Computed values

- orthorhombic Sr2OTe in Cmcm: HSE06 calculated band gap 2.29 eV
- monoclinic Y6AsSe5(0 1 0) surface in C2/m, 18.1 Å slab: GAM calculated band gap 0.00 eV